wurtzite AlN with Ta replacing Al at the 180° domain wall on (213̄0), an IDB* with a kink every 2½ cells, whose step moves those kinks, charge +2, one defect per 82 Å² of wall
functional: HSE06 on r2SCAN+rVV10 geometries
remark: not checked against measurements; uncorrected for its images' field, which can attract the wall
barrier to the wall stepping through the defect in the more favourable direction: 0.650 eV
activation energy of the single wall step that crosses the defect, taken in the harder direction: 0.652 eV
overall energy barrier for the domain wall to pass the defect, easier direction: 1.116 eV
maximum cumulative energy rise as the domain wall passes the defect, harder direction: 1.166 eV

gas-phase dissociation In(OiPr)3⁺ → In(OiPr)2⁺ + OiPr
functional: ωB97M-V//ωB97X-D3(BJ)
remark: not checked against measurements
ΔE of dissociation at 0 K: 1.46 eV

amorphous In2O3, O atom (bonded to 3 In; 2.47 Å from the defect) at interstitial H (charge -1; as H on metal; nearest metals In at 2.0 Å, In at 2.0 Å, In at 2.6 Å, In at 2.8 Å and In at 3.4 Å)
functional: HSE06 on r2SCAN geometries
remark: such values missed their lab check; a learned potential made the glass; usually not the lowest form at this charge
NQCC C_Q for ¹⁷O: 3.87 MHz

reaction CHOH* → CH* + OH* on Si-terminated MnP-type RhSi(011) (axes b < a < c)
functional: r2SCAN+rVV10//rev-vdW-DF2
remark: the same calculation in rev-vdW-DF2 missed its lab check
energy barrier for the surface reaction from the adsorbed initial state: 0.49 eV

bare (001) face of TiSi₂ in the C54 structure (Strukturbericht notation), reaction Mo(CO)6 → Mo(CO)5* + CO* (with further changes of bonds), 1.57 nm² cell
functional: optB88-vdW//r2SCAN+rVV10
remark: not checked against measurements; other bonds change too; the slab has a lower form
adsorbed-product state energy with respect to the isolated reactants: -3.12 eV

amorphous In-Ga-Zn oxide (In:Ga:Zn = 1:1:4), In atom (bonded to 5 O; 2.83 Å from the defect) at interstitial H (charge -1; as H on metal; nearest metals Zn at 1.7 Å, Zn at 1.7 Å, In at 2.8 Å, Ga at 3.0 Å and Zn at 3.4 Å)
functional: DFT-r2SCAN
remark: such values missed their lab check, which had only other elements; a learned potential made the glass; usually not the lowest form at this charge; the sign means little, as η is near 1
QCC C_Q for In-115: 221 MHz
electric-field-gradient (EFG) asymmetry η: 1

OH-terminated α-cristobalite SiO₂(101), 4.9 single SiOH/nm², reaction O-AlMe(OiPr)* + H → O-Al(OiPr)* + CH4 (ligand's removal by a hydrogen atom; following O-H* + AlMe2(OiPr) → O-AlMe(OiPr)* + CH4; the grafted Al is bonded to one O and one OH of the surface), 1.63 nm² cell
functional: r2SCAN+rVV10
ZPE correction to the activation barrier, relative to the adsorbed state: 0.11 eV
zero-point vibrational contribution to the energy of the activated complex, relative to the separated reactants: 0.13 eV
zero-point vibrational contribution to ΔE_ads in the pre-reaction state: 0.02 eV
zero-point energy correction to the reaction energy from the separated reactants to the separated products: 0.24 eV

Ruddlesden-Popper Sr4Ti3O10 with 1 La for Sr and 1 Al for Ti in 2 formula units, lowest arrangement found, stress-free, space group C2, the ideal Ruddlesden-Popper cell's axes a ≤ b, single domain at 0 K and fixed strain
functional: DFT (LDA)
remark: the same calculation in r2SCAN+rVV10 missed its lab check; functionals disagree over twofold along one direction; the soft mode is very sensitive to the pseudopotentials
mean static relative permittivity: 79.9
static dielectric tensor component εaa: 131
static permittivity in the b direction: 82.3
total (ionic + electronic) dielectric constant in the c direction: 26.8

neutral Ca atom interacting with a neutral Se atom in vacuum, lowest electronic state found, spin-unrestricted
functional: scalar-relativistic r2SCAN
net number of unpaired electrons at 0.25 Å: 0.00
net number of unpaired electrons at 0.3 Å: 0.00
net number of unpaired electrons at 0.35 Å: 0.00
net number of unpaired electrons at 0.4 Å: 0.00
net number of unpaired electrons at 0.45 Å: 2
net number of unpaired electrons at 0.5 Å: 2

the gas-phase reaction Ru(tmm)(CO)2 + Si(OH)(CH3)(OSiH3)2 → RuH(OSi(CH3)(OSiH3)2)(tmm)(CO)2, second reactant: a molecular model of a silanol beside a methyl; surface modeled: a low-k organosilicate; tmm: trimethylenemethane
functional: ωB97X-D3(BJ)
singlet TS entropy relative to isolated reactants (T = 298 K, p = 1 bar): -204.0 J/(mol K)
zero-point energy correction to the activation enthalpy from separated reactants (singlet pathway): -6.9 kJ/mol

CH₃CC(O)CHC* on Ru(0001)
functional: rev-vdW-DF2
shortest C-Ru distance (adsorbate C, surface Ru): 1.96 Å
shortest H-Ru distance (adsorbate H, surface Ru): 1.96 Å
longest C-C bond length in the adsorbate: 1.53 Å
C-O bond length of the adsorbed species: 1.22 Å
C-H bond length of the adsorbed species: 1.14 Å

InCl₂(CO) + Cl channel of gas-phase InCl₃(CO) dissociation
functional: PBE0-D3(BJ)//ωB97X-D3(BJ)
remark: not checked against measurements
bond dissociation energy D_0: 3.75 eV

neutral Be atom interacting with a neutral Mg atom in vacuum, lowest electronic state found, relative to the separate atoms
functional: scalar-relativistic r2SCAN
remark: not checked against measurements
energy relative to the separated atoms at R = 0.6 Å: 101.5 eV
energy relative to the separated atoms at R = 0.7 Å: 62.32 eV
energy relative to the separated atoms at R = 0.8 Å: 40.48 eV
energy relative to the separated atoms at R = 0.9 Å: 27.84 eV
energy relative to the separated atoms at R = 1 Å: 20.16 eV
energy relative to the separated atoms at R = 1.1 Å: 15.17 eV

the gas-phase dissociative electron attachment e⁻ + Zn(OH)(dmap) → Zn(dmap) + OH⁻, dmap: 1-dimethylamino-2-propoxo
functional: PBE0-D3(BJ)//ωB97X-D3(BJ)
remark: not checked against measurements
minimum energy thermochemically required for the reaction at 0 K: 2.60 eV

Ru/GaS monolayer with one upper-face S monovacancy (one Ru atom, no substrate), where it lands from above, in a periodic sheet of 63 atoms
functional: r2SCAN+rVV10
ε_HOMO relative to E_vac on the atom's side: -5.94 eV
LUMO energy relative to the vacuum level on the atom's side: -4.54 eV

cubic SrTiO₃ in #221, titanium-site hafnium (HfTi), in the growth that favours it most, with chemical potentials relative to the elements of -9.84 eV for Hf and -8.87 eV for Ti
functional: r2SCAN with HSE06 band edges
remark: not checked against measurements
ΔEf(q = 0) with the Fermi energy at the VBM: 0.35 eV
E_form (EF at midgap): 0.35 eV

Y-doped polar orthorhombic HfO₂ (Pca2₁) with Y on 18.8% of cation sites and charge-compensating vacancies on 4.69% of O sites, stress-free, one quasi-random Hf26Y6O61 cell
functional: r2SCAN+rVV10
remark: not checked against measurements; the polar phase is strongly distorted
average ion-clamped dielectric constant ε∞: 4.54

amorphous oxide with a metal composition of In:Ga:Zn = 5:1:3, Ga atom (bonded to 4 O; 3.37 Å from the defect) at an O vacancy (charge +2; the missing O was bonded to 1 Ga and 2 Zn; nearest metals Zn at 2.4 Å, Zn at 2.5 Å, Ga at 2.7 Å, In at 2.9 Å and Ga at 3.4 Å)
functional: DFT-r2SCAN
remark: not checked against measurements; a learned potential made the glass; without the cell's charged background, about 0.2 eV higher per unit of positive charge; with the core hole its sign may differ
initial-state Ga 1s binding energy relative to the average for gallium in the defect-free film: 0.49 eV
Ga 1s BE shift (initial state only, same atom, defective minus pristine): -0.10 eV

elementary step AlClF* → AlCl* + F* at the Al/Ir-terminated (110) surface of IrAl
functional: harmonic transition-state theory on r2SCAN+rVV10//rev-vdW-DF2
remark: the same calculation in rev-vdW-DF2 missed its lab check on barriers
log10(k1/s⁻¹), forward step, T = 200 °C: 2.2
log10(k1/s⁻¹), forward step, T = 300 °C: 4.1
log10(k1/s⁻¹), forward step, T = 400 °C: 5.4
log10 of the site-normalized backward rate constant in s⁻¹ at unit coverages, 300 °C: 11.5

wurtzite AlN alloyed with Zn and Hf at 4.17% and 4.17% of the cation sites, respectively, stress-free, one quasi-random Al44Zn2Hf2N48 cell
functional: r2SCAN+rVV10
density ρ: 3.830 g/cm^3
effective polar phonon frequency perpendicular to c: 658 cm^-1
effective polar phonon frequency along the c axis: 592 cm^-1

the reaction HI* → H* + I* on Si-terminated PtSi(011) (axes b < a < c)
functional: optB88-vdW//rev-vdW-DF2
remark: the same calculation in rev-vdW-DF2 missed its lab check; the saddle is mainly another motion than the bond's breaking
energy barrier for the surface reaction from the adsorbed initial state: 0.01 eV
ETS − E(gas-phase reactant): -0.33 eV

amorphous In-Zn oxide (In:Zn = 1:2), O atom (bonded to 1 In and 3 Zn at 1.94 to 2.12 Å) (the 3rd highest in coupling of 3 such), defect-free, quenched sample 1
functional: LAK on r2SCAN geometries
remark: such values missed their lab check; a learned potential made the glass
NQCC C_Q for ¹⁷O: -2.00 MHz

neutral P atom interacting with a neutral Ge atom in vacuum, lowest electronic state found, relative to the separate atoms
functional: scalar-relativistic CCSD(T)
remark: not checked against measurements
energy relative to the separated atoms at R = 0.5 Å: 953.4 eV
energy relative to the separated atoms at R = 0.6 Å: 537.8 eV
energy relative to the separated atoms at R = 0.7 Å: 303.7 eV
energy relative to the separated atoms at R = 0.8 Å: 180.6 eV
energy relative to the separated atoms at R = 0.9 Å: 113.1 eV
energy relative to the separated atoms at R = 1 Å: 73.27 eV

gas-phase dissociative electron attachment e⁻ + Si(NMe2)3(NEtMe) → Si(NMe2)2(NEtMe)⁻ + NMe2
functional: PBE0-D3(BJ)//ωB97X-D3(BJ)
remark: not checked against measurements
minimum energy thermochemically required for the reaction at 0 K: 3.08 eV